{"formula": "CaY₂S₄", "sg": "#62", "xc": "r2SCAN", "root-mean-square displacement of calcium atoms along a at 298 K [Å]": 0.100, "b-axis RMS displacement of Ca at 298 K [Å]": 0.096, "rms thermal displacement of Ca atoms parallel to c at 298 K [Å]": 0.111, "root-mean-square displacement of yttrium atoms along a at 298 K [Å]": 0.084, "b-axis RMS displacement of Y at 298 K [Å]": 0.081, "rms thermal displacement of Y atoms parallel to c at 298 K [Å]": 0.095}
{"formula": "SrNiTeO6", "sg": "P312", "xc": "r²SCAN+U", "rms thermal displacement of Sr atoms parallel to c at 298 K [Å]": 0.073, "rms displacement of Sr perpendicular to c at 298 K [Å]": 0.090, "rms thermal displacement of Ni atoms parallel to c at 298 K [Å]": 0.074, "rms displacement of Ni perpendicular to c at 298 K [Å]": 0.058, "rms thermal displacement of Te atoms parallel to c at 298 K [Å]": 0.072, "rms displacement of Te perpendicular to c at 298 K [Å]": 0.057}